Computed values

| Formula | Symmetry | System | Theory | Remark | Result | lab value |
|---|---|---|---|---|---|---|
| orthorhombic Mo₈TaTi₃ | Immm, orthorhombic | - | HISS | - | DOS near EF (about ±0.4 eV) 0.571 states/eV per atom | - |
| ZrTa2Al4 | I4/mmm | (101) surface, 12.6 Å film | vdW-DF-cx | - | E_vac − EF 4.4 eV | - |
| tetragonal Al₄Co₃FeMn₄ | I4mm, tetragonal | - | r²SCAN | doubtful: it relaxed to a cell whose proportions differ from the given one's by over 8% | net magnetization 0.5 μB/atom | - |
| Mg4IrZn | I4/m | Rh substituting for Ir, 1 in 10 | HSE06 | - | energy of substitution -0.3 eV | - |
| α-Bi₂Te₃ | - | two-dimensional crystal, 2 layers thick | LDA | - | ionization potential 5.3 eV | Bi2Te3 (R-3m): ionisation energy = 5.3 eV (photoemission threshold) |
| rhombohedral Au₇K₄Ge₂ | R3̄m, rhombohedral | Ga_Ge, substituted fraction x = 1/4 | r²SCAN | - | length of lattice vector a 6.508 Å; unit-cell edge length c 28.13 Å; mean dopant-site bond length (CN = 4) 2.476 Å; relative variation of the volume per atom 0.331 % | - |
| tetragonal RhFeSe₂ | P4̄m2, tetragonal | Te_Se, 6.25% Te doping | rVV10 | doubtful | length of lattice vector a 3.851 Å; unit-cell edge length c 5.591 Å; mean dopant-site bond length (CN = 4) 2.621 Å; relative variation of the volume per atom 3.309 % | - |
| (1 1 0)-oriented tetragonal CuNi₅ surface | P4/mmm, tetragonal | film thickness 3.5 Å | r²SCAN+rVV10 | doubtful: it includes the strain energy of another functional's geometry | specific surface energy 2.7 J/m2 | - |
| triclinic Zr₃HfS₆Se₂ | P1, triclinic | neutral Seᵢ, 24-atom supercell | vdW-DF-C09 | - | calculated widest band gap in the vicinity of the Fermi level 0.523 eV; calculated HOMO-LUMO gap 0.523 eV | - |
| (1 1 0)-oriented tetragonal AlAuNb surface | I4mm, tetragonal | film thickness 8.4 Å | HSE06 | - | E_vac − EF 4.2 eV | - |
| (1 0 0)-oriented tetragonal CdK₂GeSe₄ surface | I4̄2m, tetragonal | film thickness 11.9 Å | HSE06 | - | calculated direct band gap 2.985 eV | - |
| Sr2Pt4PdGa3 | P-4m2 | Si substituting for Ga (8-fold site), 1 in 12 | HSE06 | - | DOS near EF (about ±0.4 eV) 0.337 states/eV per atom | - |
| orthorhombic AlGaNiRu | Pmmm, orthorhombic | - | vdW-DF3-opt1 | - | DOS near EF (about ±0.4 eV) 0.336 states/eV per atom | - |
| orthorhombic SnZnCoO₄ | Imma, orthorhombic | neutral V_Co, 28-atom supercell | r²SCAN | - | net spin magnetisation per cell 11 μB; maximum atom-resolved spin moment 3.053 μB | - |
| WZrPdSe₆ | - | two-dimensional crystal | PBEsol | doubtful | E_vac − EF 5.3 eV | - |
| rhombohedral AlCr₃Nb₂ | R3̄m, rhombohedral | - | SCAN | - | DOS near EF (about ±0.4 eV) 0.593 states/eV per atom | - |